First-principles data

Within optB88-vdW//rev-vdW-DF2, Si2H6* dissociation to 2 SiH3* on NiSi2(111) (Si-terminated) with a preadsorbed PF3 coverage of 1.7 nm⁻² (lateral cell area: 1.15 nm²) (remark: the same calculation in rev-vdW-DF2 missed its lab check on clean surfaces' barriers; an adsorbed state may be short-lived; only an estimate, as no saddle converged) is found to have a reverse activation barrier from the separately adsorbed products of 1.99 eV.

the reaction Si3H8* → SiH3SiH2SiH2* + H* on Si-terminated MnP-type RhSi(011) (axes b < a < c) precovered with 4.4 PF3 per nm² (lateral cell area: 1.58 nm²) was studied in r2SCAN+rVV10//rev-vdW-DF2 (remark: the same calculation in rev-vdW-DF2 missed its lab check on clean surfaces' barriers; the saddle has no imaginary mode on a rigid slab; the top lies below the separated reactants or products), where its reverse activation barrier from the separately adsorbed products equals 0.65 eV.